Br₆Cu₂Sn in R-3, rhombohedral | vdW-DF2 (remark: without LO-TO splitting) | highest phonon wavenumber at q = 0 (without LO–TO splitting): 184 cm⁻¹
Cs2Sn2Cl5I in Amm2, +2% biaxial strain in the (001) plane | PBEsol (remark: without LO-TO splitting) | highest phonon wavenumber at q = 0 (without LO–TO splitting): 245 cm⁻¹
As3PS6 in Pm | PET-OMat-S+D3(BJ) (machine-learned potential) (remark: doubtful: it relaxed to a cell whose proportions differ from the given one's by over 8%; without LO-TO splitting) | highest phonon wavenumber at q = 0 (without LO–TO splitting): 430 cm⁻¹
InSbSn in P6₃mc, hexagonal | PET-OMAD-S (machine-learned potential) (remark: without LO-TO splitting) | highest phonon wavenumber at q = 0 (without LO–TO splitting): 129 cm⁻¹